## Li2SO4·H2O (P21)
r²SCAN results
strongest infrared line: 1098 cm-1
strongest infrared line's intensity: 723 km/mol
total infrared intensity: 5853 km/mol
highest polar longitudinal frequency: 3662 cm-1

## Sr2ZnSbN (P21/m)
r2SCAN+rVV10 results
energy above hull: 0.0 meV/atom
cohesive energy: 3.58 eV/atom
density: 5.08 g/cm³
formation energy with spin-orbit coupling: -0.945 eV/atom

## AgScTe2 (P-3m1)
r2SCAN and r2SCAN+rVV10 results
electronic permittivity: 14.1
ionic permittivity: 11.3
refractive index: 3.75
birefringence: 0.127
reflectance below the gap: 0.336
electronic polarisability: 20.2 Å³ per formula unit

## Sn₂CaTe₃ (Immm)
r2SCAN+rVV10 results
remark: without LO-TO splitting
highest zone-center phonon frequency: 175 cm-1

## NaAlH4 (I41/a), holes
HSE06 with spin–orbit coupling results
Seebeck coefficient at 900 K (doping 1e+18 per cm³): 851 μV/K
Seebeck coefficient at 900 K (doping 1e+19 per cm³): 653 μV/K
Seebeck coefficient at 900 K (doping 1e+20 per cm³): 454 μV/K
Seebeck coefficient at 900 K (doping 1e+21 per cm³): 256 μV/K

## iridarsenite (iridium diarsenide) (P2₁/c)
r²SCAN results
remark: without LO-TO splitting
highest zone-center phonon frequency: 318 cm-1

## HfSnO4 (Cmmm)
r²SCAN results
highest mode slope: 5.7 cm-1/GPa
highest mode Gruneisen parameter: 1.55
least Gruneisen parameter of modes from 50 cm-1: -6.6
bulk modulus: 214 GPa

## CoSrSbO₅ (C2/c)
r2SCAN+U results
remark: has imaginary modes
most imaginary phonon frequency: -10 cm-1
highest phonon frequency: 811 cm-1

## HfMnSb₂O₈ (Cmmm)
r2SCAN+U and HSE06 results
highest polar longitudinal frequency: 826 cm-1

## AgBF₅ (C2/c)
r²SCAN results
nearest neighbours (B–F): 1.39 Å
nearest neighbours (Ag–F): 2.02 Å

## Sb₂AsS₂ (C2/m)
r²SCAN results
band edge's slope at 300 K (valence edge at a fixed lattice): 0.05 meV/K
band edge's zero point shift (valence edge at a fixed lattice): 17 meV
band edge's shift at 300 K (valence edge at a fixed lattice): 26 meV

## CoFe (Fd3̄m)
PBEsol results
electron phonon coupling lambda (carriers by spin, minority): 0.79
transport electron phonon coupling (carriers by spin, minority): 0.80

## ferric titanate (Fe₂TiO₅) (C2/c), T/K = 300
r2SCAN+U results
lattice thermal conductivity: 5.1 W/(m K)
isotopically pure lattice thermal conductivity: 5.1 W/(m K)
lattice thermal conductivity in 100 nm grains: 3.8 W/(m K)
lattice thermal diffusivity: 1.7 mm²/s
isochoric heat capacity: 3.00 MJ/(m³ K)
heat capacity weighted anharmonic linewidth percent of frequency: 3.3

## ZnSrAsO (P3̄m1)
r²SCAN results
band edge's slope at 300 K (valence edge at a fixed lattice): 0.04 meV/K
band edge's zero point shift (valence edge at a fixed lattice): 50 meV
band edge's shift at 300 K (valence edge at a fixed lattice): 50 meV

## molybdenum sulfide selenide (MoSeS) (P6̄m2), electrons in the conduction band
r2SCAN with spin–orbit coupling results
remark: The undoped crystal's own electrons and holes change the coefficient by 10 μV/K or more up to 10¹⁸ per cm³ at 600 K and up to 10¹⁹ at 900 K, and the second set's often at heavier doping and lower temperature too. Those values hang on the gap, and on giving electrons and holes the same relaxation time. r2SCAN usually makes a gap too narrow. HSE06 gives these bands a gap of 0.97 eV
highest power factor over relaxation time (300 K): 8.7 ×10¹⁰ W/(m K² s)
highest power factor over relaxation time (600 K): 16 ×10¹⁰ W/(m K² s)
highest power factor over relaxation time (900 K): 24 ×10¹⁰ W/(m K² s)

## calcium carbide (CaC₂) (I4/mmm), holes
r2SCAN with spin–orbit coupling results
highest power factor over relaxation time (300 K): 9.0 ×10¹⁰ W/(m K² s)
highest power factor over relaxation time (600 K): 23 ×10¹⁰ W/(m K² s)
highest power factor over relaxation time (900 K): 39 ×10¹⁰ W/(m K² s)